Computed values

ωB97M-V//r2SCAN+rVV10 gives the reaction Ru(tmm)(CO)3 → Ru(tmm)(CO)2* + CO (Ru(tmm)(CO)3 = tricarbonyl(trimethylenemethane)ruthenium) on amorphous SiO2 surface with a Si-CH3 density of 4.1 nm⁻² (1.45 nm² surface unit cell) (remark: r2SCAN+rVV10 missed its lab check on barriers; may include the release of crowding strain; one patch of a glass that a learned potential made; the saddle may be that of another motion; the slab may have a lower form) a barrier height measured from the adsorbed state of 1.63 eV and an ETS − E(separated reactants) of 1.05 eV.
ωB97M-V//r2SCAN+rVV10 predicts that the etch step (*Si)3SiH + CF2(g) → (*Si)2SiH-CF2-*Si (CF2 inserting into the Si-Si back bond) on (111) surface of silicon with one H atop every top-layer Si atom (surface unit cell of 1.15 nm²) (remark: r2SCAN+rVV10 missed its lab check on barriers) has a barrier height measured from the adsorbed state of 0.95 eV, a transition-state energy vs. reactants at infinite separation of 0.82 eV, a reverse activation energy of 1.96 eV and a maximum energy climb along the reaction path, from any state to a later one of 0.95 eV.
HSE06-D3(BJ)//r2SCAN+rVV10 predicts that the reaction C4H7O2* + H* → nPrCOOH at a full inhibitor layer of butanoic acid (bound by nPrCOOH + NH2* → C4H7O2* + NH3; 4.3 per nm²) on a-Si3N4 with 4.3 NH2/nm² and 4.3 NH/nm² (1.16 nm² surface unit cell) (remark: r2SCAN+rVV10 missed its lab check on layers' densities and losses; a higher saddle may lie on the way; its edge-sharing tetrahedra may be unusually reactive; one patch of a glass that a learned potential made; the slab has a lower form) has an activation barrier of 2.72 eV.
r2SCAN+rVV10 gives the reaction SiH2* → SiH* + H* (decomposition of an adsorbed fragment; the group's H moves to a surface Si atom that is two bonds from its site) bridging the two atoms of one dimer (Si and Si) on otherwise bare Si(001)-(2×1) with one Ge atom immediately beneath the site (surface cell area 2.36 nm²) (remark: this method missed its lab check on barriers; the path was followed in a higher electronic state) an activation energy of 1.07 eV and a reverse activation energy of 1.01 eV.